| compound | case | theory | remark | result |
|---|---|---|---|---|
| t-ZrO2 (110) slab in vacuum (P42/nmc, 6 cation layers) | hkl in the 3.6 × 3.6 × 5.2 Å cell setting, 1 H2O/26 Å² adsorbed on each face | LDA on r²SCAN+rVV10 geometries | not checked against measurements; it may have no barrier to the lower form; sensitive to the arrangement of H; only metastable | absolute electrostatic potential energy difference between the vacuum regions on either side of the slab 0.09 eV |
| H-terminated Si(110) (apart from the reaction site) | band of the Si-Si stretch of SiH2 bonded to two Si (mixed with the Si-Si stretch of SiH3 bonded to Si; motion of the slab's own bonds; one mode per cell) at the reacting site after the step Si2H6(g) → Si2H5* + H* (at two bonded surface atoms (bare Si and bare Si)), 1.3 nm² supercell | r²SCAN+rVV10 | the product may have lower forms | average bond length for the stretching mode 2.361 Å; longitudinal Cartesian force constant between the bonded atoms 7.9 eV/Å²; proportion of the band due to the named motion 42 % |